Simulation summary

compound & space group & case & method & remark & result \\
\hline
amorphous In2O3 & - & In atom (bonded to 6 O at 2.10 to 2.37 Å), defect-free, quenched sample 5 & LAK on r²SCAN geometries & such values missed their lab check, which had only other elements; a learned potential made the glass; the sign means little, as η is near 1 & ¹¹⁵In quadrupolar coupling constant C_Q 187 MHz \\
Mo₃Al & Pm3̄n & dissolved Cr, rich limits set by the pure elements or spontaneous vacancies, ignoring other compounds & PBEsol on r²SCAN geometries & the same calculation in r2SCAN missed its lab check; this route is in doubt & activation energy for Mo-vacancy-mediated diffusion at equilibrium under Mo-rich conditions, referenced to the most stable site 6.46 eV; activation energy for Mo-vacancy-mediated diffusion at equilibrium under Al-rich conditions, referenced to the most stable site 6.14 eV \\